{"compound": "h-BN", "space_group": "P6_3/mmc", "system": "vacancy–N defect pair (V(B)–N(B)), at the measured lattice, charge 0, Cs symmetry, local vibrational mode: the only one, mainly a stretch of N-N", "method": "DFT (r2SCAN)", "remark": "may lie within the host's longitudinal optical band", "harmonic wavenumber ν̃ [cm-1]": 1578, "localised-mode wavenumber in the harmonic approximation for ¹⁵N rather than ¹⁴N on the defect's N site [cm-1]": 1557, "harmonic vibrational wavenumber after ¹⁴N → ¹⁵N isotopic substitution of one N atom 1.24 Å from the defect's N [cm-1]": 1563}
{"compound": "monoclinic HfO2", "space_group": "P2_1/c", "system": "La–F defect pair (La(Hf)–F(O)), charge -1, spin 1/2, on the O site with 3 Hf at a mean 2.08 Å, about C1 symmetry, nucleus: La with 6 O at 2.22 to 2.43 Å and 1 F at 2.34 Å, part of the defect, 4.23 Å from the atom with the most spin", "method": "hybrid DFT (HSE06)", "remark": "hardly checked against measurements for such a metal; this charge is never the stable one; the isotropic part lacks core polarization", "eigenvalue of the ¹³⁹La hyperfine interaction tensor with the smallest absolute value [MHz]": -0.10, "principal ¹³⁹La hyperfine coupling of second-largest magnitude [MHz]": -0.49, "eigenvalue of the ¹³⁹La hyperfine interaction tensor with the largest absolute value [MHz]": -0.58}
{"compound": "monoclinic ZrO2", "space_group": "P21/c", "system": "C on O's site next to N on O's site, charge +3, at a 3-fold site of O, C1 symmetry, local vibrational mode: the only one, mainly a stretch of N-C", "method": "DFT (r2SCAN)", "remark": "its lab check passed, but had no case like this", "ν_harm(¹⁵N) − ν_harm(¹⁴N) for isotopic substitution of the defect N [cm-1]": -31.8, "change in harmonic wavenumber when the defect's carbon-12 atom is replaced by carbon-13 [cm-1]": -44.2}
{"compound": "monoclinic As2Se3", "space_group": "C2/m", "system": "Nb dopant on an As site, 4i site, CN = 6 (Se), mean d = 2.68 Å", "method": "G₀W₀@r2SCAN + r2SCAN+rVV10 relaxation energies", "remark": "less sure for a partly filled d or f shell; a charge may not be stable; not converged with the cell's size; not checked against measurements", "trap level E_t − E_v (1+/2+) [eV]": 0.72, "trap level E_t − E_v (1−/0) [eV]": 0.88, "trap level E_t − E_v (2−/1−) [eV]": 0.82}
{"compound": "4H-SiC", "system": "vanadium dopant on a Si site paired with a C-on-Si antisite, 4H polytype, charge state +1, point group Cs", "method": "RPBE at r2SCAN's lattice", "remark": "the defect has a further local mode, which wasn't calculated", "average C–C bond length over 4 bonds to the defect C [angstrom]": 1.657}
{"compound": "tetragonal Os2Al3", "space_group": "I4/mmm", "system": "free-standing (101) nanofilm (thickness 1.27 nm), 21 atomic planes thick, aluminum outermost on each side, initially 0.59 Å from the aluminum plane beneath", "method": "DFT (r2SCAN)", "remark": "this method missed its lab check on elements' work functions; magnetic here, unlike the bulk, perhaps spuriously", "WF [eV]": 3.92}
{"compound": "GaAlAs2 in the P-4m2 structure with 12.5% Zn occupancy of the Ga sublattice (1.4×10²¹ cm⁻³)", "system": "ordered alloy, neutral dopants in a periodic supercell, undoped r2SCAN lattice parameters, without SOC", "method": "LAK on r2SCAN geometries", "remark": "the same calculation in HSE06 missed its lab check", "hole optical effective mass along c from the rigid bands of the pristine host at equal carrier density [m0]": 0.527, "optical effective mass perpendicular to the c axis of the undoped host in the rigid-band approximation at the same hole concentration [m0]": 0.525}
{"compound": "Y in place of Hf at the 180° domain wall on (010) in polar orthorhombic (Pca21) Hf0.5Zr0.5O2", "system": "with the tetragonal pattern kept and the polar layers in register, cations ordered in planes that alternate along c, at -1% biaxial strain across the polar axis, charge -1, defect at (0, 0, 0) of the non-polar parent's cell, one defect per 53 Å² of wall", "method": "r2SCAN+rVV10", "remark": "not checked against measurements; uncorrected for its images' field, which can attract the wall", "absolute energy difference between the two domains [eV]": 0.000}
{"compound": "the product complex of the gas-phase protolysis HfCl3F + HCl → HfCl4 + HF", "system": "singlet", "method": "PBE0-D3(BJ)//ωB97X-D3(BJ)", "remark": "not checked against measurements", "enthalpy minus the summed enthalpies of the isolated reactants, all at 298 K [kJ mol⁻¹]": -5.6}
{"compound": "ScAl7N8", "space_group": "Cm", "system": "Pt on Al's site, an ordered alloy, on the 2a site with 4 N neighbours at a mean 1.91 Å", "method": "DFT (r2SCAN)", "remark": "this charge state isn't settled", "Bader charge of the Pt atom in charge state +1 [e]": 0.86, "Bader charge of the Pt atom in charge state -1 [e]": 0.27}
{"compound": "O-precovered Mo(110) (6.2 O per nm²) with adsorbed CH3OH", "system": "A = 1.12 nm²", "method": "rev-vdW-DF2", "minimum bond length from adsorbed-species oxygen to surface molybdenum [angstrom]": 2.29, "intramolecular C–H bond length of the adsorbed species [angstrom]": 1.10, "intramolecular C–O bond length of the adsorbed species [angstrom]": 1.45, "intramolecular O–H bond length of the adsorbed species [angstrom]": 0.99}
{"compound": "rhombohedral GeTe", "space_group": "R3m", "system": "polar rhombohedral structure, shear on the (10-11) plane along [-12-10], other stress components relaxed", "method": "DFT (PBEsol)", "remark": "not checked against measurements; the functionals may not fail in the same way; the crystal gives way abruptly", "shear strain (engineering) at peak stress [%]": 3.5}